Calculations on Ga substituting for Al paired with Mg substituting for Al (GaAl–MgAl) in θ-aluminum(III) oxide (space group C2/m, no. 12) (charge 0, spin 1/2, on the Al site with 4 O at a mean 1.77 Å and the Al site with 6 O at a mean 1.93 Å, about C1 symmetry, nucleus: Al with 6 O at 1.87 to 1.97 Å, 1.97 Å from the atom with the most spin) with HSE (remark: HSE06, which gave the structure, may spread the hole too far) yield a ²⁷Al C_Q of 5.25 MHz, an asymmetry parameter η of 0.57, a Voronoi atomic spin population ρ of -0.006 electrons, a spin-up minus spin-down s occupation in the atom's PAW sphere of -0.002 electrons, an integrated p spin density inside the atomic PAW sphere of -0.003 electrons and a d contribution to the site's PAW-sphere spin magnetisation of -0.002 electrons.

With HSE, we obtain for C substituting for N paired with Ti substituting for Al (CN–TiAl) in 2H-aluminium nitride (charge -1, spin 1/2, about Cs symmetry, nucleus: Al with 4 N at 1.85 to 1.91 Å, 3.14 Å from the atom with the most spin, mean of 2 alike) a ²⁷Al C_Q of -3.79 MHz, an asymmetry parameter η of 0.61, a Voronoi atomic spin population ρ of 0.010 electrons, a spin-up minus spin-down s occupation in the atom's PAW sphere of 0.001 electrons, an integrated p spin density inside the atomic PAW sphere of 0.002 electrons and a d contribution to the site's PAW-sphere spin magnetisation of 0.002 electrons.